A (100) thin film of osmium diantimonide (t ≈ 9 Å, outermost Sb atoms replaced with Bi) was studied in DFT (LDA), where its work function φ equals 4.62 eV.
An atomically thin sheet of HgSbSe2S was studied in PBEsol+D3 (remark: doubtful: it includes the strain energy of another functional's geometry), where its mixing enthalpy ΔH_mix with respect to HgSbS3 and HgSbSe3 in the same 2D structure equals 1.023 meV/atom.
A neutral Ge vacancy (site 2 of 2) in MgZnGe4O10 [Amm2] (48-atom cell) was studied in r²SCAN+D3(BJ)-ATM, where its total spin moment per cell equals 2 μ_B and its maximum site-projected spin moment equals 0.881 μ_B.
A (110) slab of vacancy-ordered double perovskite cesium hexachlorostannate [Fm-3m, cubic] (7.3 Å thick layer) was studied in PET-MAD-S 1.6 (machine-learned potential), where its γ_surf equals 0.12 J/m².